Calculated properties

| Crystal | Space group | Case | Theory | WGP ER (λ = 248 nm) [dB] | WGP transmittance at 248 nm [%] |
|---|---|---|---|---|---|
| Gd(CN2)Cl | P2_1/m | - | Meep, on r2SCAN with the gap of HSE06 | 2.3 | 92 |
| Pb2As3O6Br | P21/m | gap: G0W0, wavelength: 248, period: 100, width: 30, height: 150 | Meep, on r2SCAN+rVV10 with the gap of G0W0 from r2SCAN | 0.3 | 99 |
| Ta2Os5SiB2 | P4/mbm | - | Meep, on r2SCAN | 37.2 | 45 |
| Ca2MnIr3 | R-3m | - | Meep, on r2SCAN | 21.2 | 44 |